Simulation summary

| Crystal | Symmetry | Case | Functional | Remark | Highest zone-center phonon [cm⁻¹] |
|---|---|---|---|---|---|
| monoclinic BaCsSb4 | Pm, monoclinic | - | PET-OMat-S (machine-learned potential) | without LO-TO splitting | 162 |
| cubic perovskite CdCsF3 | Pm-3m, cubic | - | PBE | without LO-TO splitting | 334 |
| rhombohedral HfO6SnZn2 | R3, rhombohedral | - | SevenNet-l3i5 (machine-learned potential) | without LO-TO splitting | 698 |
| GaInSe2 | - | sheet, in-plane strain: -0.75%, biaxial | PET-MAD-S 1.6+D3(BJ) (machine-learned potential) | without LO-TO splitting | 274 |